DFT results

Formula, Symmetry, Method, Result
Pt8Ti2Si, #71, r2SCAN meta-GGA, mean Bader basin volume (Ti) 8.8 Å³; mean Bader basin volume (Pt) 17.9 Å³; mean Bader basin volume (Si) 6.9 Å³
BaBiO5As, #12, r2SCAN meta-GGA, electron density of states mass 0.99 m_e; effective density of conduction states at 300 K 2.5e+19 per cm³; distance to the next conduction band 0.31 eV; hole mass 2.3 m_e; hole density of states mass 3.6 m_e; effective density of valence states at 300 K 1.7e+20 per cm³
UAcSr2O6, #14, r²SCAN+U, nearest neighbours (U–O) 2.14 Å; nearest neighbours (Ac–O) 2.46 Å; nearest neighbours (Sr–O) 2.49 Å
TaBiS4, #12, HSE06 hybrid DFT, calculated band gap with spin-orbit coupling 0.00 eV
W3Al2Si4, C2, r2SCAN meta-GGA, mean Bader basin volume (W) 18.6 Å³; mean Bader basin volume (Al) 5.4 Å³; mean Bader basin volume (Si) 14.6 Å³
Zn2MnP2O8, #2, r²SCAN+U, gap slope with pressure 10.7 meV/GPa; calculated gap slope with log volume -0.91 eV; calculated least direct gap slope with log volume -0.78 eV; log moment slope with log volume 0.00; hydrostatic bulk modulus 85.4 GPa
PuMgBr4, #10, r²SCAN+rVV10, nearest neighbours (Mg–Br) 2.67 Å; nearest neighbours (Pu–Br) 2.98 Å
Al3Fe7H2, #65, r2SCAN meta-GGA, mean Bader basin volume (Fe) 13.5 Å³; mean Bader basin volume (Al) 8.8 Å³; mean Bader basin volume (H) 3.3 Å³
NaOCN, R3m, r2SCAN meta-GGA, quadrupole coupling size (N) 0.489 MHz; highest NQR line (N) 0.367 MHz
V2Ni2O7, #12, r²SCAN+U, electron density of states mass 5.5 m_e; effective density of conduction states at 300 K 3.3e+20 per cm³; distance to the next conduction band of its spin 0.02 eV; hole mass 7.9 m_e; hole density of states mass 10 m_e; effective density of valence states at 300 K 8e+20 per cm³
C10H12O3, #2, r²SCAN+rVV10 shifted to the HSE06 gap, refractive index at long wavelengths 1.69; electronic permittivity 2.86; refractive index at 589 nm 1.73; birefringence at long wavelengths 0.303; birefringence at 589 nm 0.336; Abbe number 28
FeNaKCl4, #4, HSE06 hybrid DFT, sizes of the largest moments within atomic spheres (Fe) 3.49 μB